Simulation summary

formula & symmetry & case & theory & atomic volume [Å³ per atom] \\
\hline
MnZnS2 & Cm & +0.5% biaxial strain in the (001) plane & GGA-PBE & 20.7 \\